Calculated properties

Q: What does HSE06 give for BaPbHf2O6 (Imm2)?
A: The formation enthalpy is -3.01 eV per atom.

Experiment gives SrO (Fm-3m) a formation enthalpy of -3.059 eV/atom (NaCl type).
Q: What does HSE06 give for rock-salt SrO (Fm-3m)?
A: The formation enthalpy is -2.76 eV per atom.

Task: estimate the r2SCAN+rVV10 result for hexagonal KNbSe2 (P6_3/mmc).
Answer: formation enthalpy -1.20 eV per atom

Task: estimate the PBEsol result for InSn2Te3 (P-3m1).
Answer: formation enthalpy -0.27 eV per atom

Task: estimate the r2SCAN result for tetragonal Sr2RuNbO6 (I4/m).
Answer: formation enthalpy -2.70 eV per atom

Task: estimate the r2SCAN result for orthorhombic YInSn (Cmcm).
Answer: formation enthalpy -0.57 eV per atom

Experiment gives PbO2 (tetragonal, P42/mnm) a formation enthalpy of -277.4 kJ/mol (298 K).
Q: What does r2SCAN give for PbO2 (Pnma)?
A: The formation enthalpy is -0.90 eV per atom.

Task: estimate the r2SCAN result for monoclinic La2N2S (C2/c).
Answer: formation enthalpy -1.80 eV per atom

Q: What does HSE06 give for hexagonal YGaO3 (P6_3cm)?
A: The formation enthalpy is -2.85 eV per atom.

Q: What does r2SCAN give for orthorhombic MgGaF5 (C222_1)?
A: The formation enthalpy is -3.29 eV per atom.

Experimentally, SnS2 (hexagonal, P-3m1) has a formation enthalpy of -153.6 kJ/mol (298.15 K).
Q: What does HSE06+D3 give for SnS2 (Fdd2)?
A: The formation enthalpy is -0.38 eV per atom.

Q: What does HSE06 give for orthorhombic ordered Mg0.75Zn0.25O (Pmn2_1)?
A: The formation enthalpy is -2.42 eV per atom.

Q: What does rev-vdW-DF2 give for cubic BaCuGa (P2_13)?
A: The formation enthalpy is -0.34 eV per atom.

Q: What does r2SCAN give for TiTaSb (I4/mmm)?
A: The formation enthalpy is -0.38 eV per atom.

Q: What does r2SCAN give for monoclinic YMoN3 (C2/c)?
A: The formation enthalpy is -1.12 eV per atom.

Task: estimate the r2SCAN result for hexagonal ErPdIn (P-62m).
Answer: formation enthalpy -0.91 eV per atom